Simulation summary

| compound | case | functional | remark | result |
|---|---|---|---|---|
| zincblende GaAs | vacancy-magnesium pair (v(As)–Mg(Ga)), charge -2, atom: Mg with 3 As at 2.61 to 2.72 Å and 2 Ga at 2.89 to 3.30 Å, part of the defect | PBEsol ΔSCF on r2SCAN geometries | such values missed their lab check, which had only other elements; one k-point can split like atoms by about 0.3 eV; the frozen core may make Mg's shifts 10 to 20% too large; less sure, as charge may have moved towards the hole | core-level Mg 2p binding-energy shift (relative to Mg on Ga's site at charge -1) 0.51 eV |
| amorphous phase of In-Ga-Zn-O with 2:3:1 cation stoichiometry | O atom (neighbours Ga at 1.89 Å (which has 4 O), Zn at 2.11 Å (5 O), In at 2.19 Å (6 O), In at 2.43 Å (5 O)), defect-free, quenched sample 5, 1 eV broadening, energy scale calibrated to ZnO's measured peak | r2SCAN with a full core hole | not checked against measurements; a learned potential made the glass | peak cross-section of the O K-edge absorption (1st of 3 peaks) 0.90 Mb; peak cross-section of the O K-edge absorption (2nd of 3 peaks) 0.77 Mb; peak cross-section of the O K-edge absorption (3rd of 3 peaks) 0.65 Mb |
| SiH2I2 adsorbed on bare Cu(100) | coverage 0.99 per nm², reacted: split into SiH2 (on Cu) and 2 × I (on Cu), 2 I-Si bonds opened | vdW-DF2 | the same calculation in r2SCAN+rVV10 missed its lab check; other products may be lower | reactive adsorption energy from the gas (negative if exothermic) -1.78 eV |
| wurtzite GaN with Zn on 37.5% of the cation sites and W on 12.5% of the cation sites | stress-free, one quasi-random Ga24Zn18W6N48 cell, lowest unconstrained path found for polarization reversal in 48 formula units | DFT-PBEsol | not checked against measurements; a structure has almost no gap, so the k-mesh may be too coarse | switching barrier 68.1 meV per formula unit |